r2SCAN+U shifted to the HSE06 gap run on V2O3 in Iba2 finished: index of refraction for a-polarized light (589 nm) = 2.34, nb(589 nm) = 2.39, c-axis refractive index at 589 nm = 2.41